Calculations on Be2TeO [Cmmm] with HSE06 hybrid DFT yield a calculated bandgap of 0.82 eV.
Calculations on Al2PBi [I-42d] (-3% uniaxial deformation along [001]) with HSE06 hybrid DFT yield a calculated bandgap of 1.26 eV.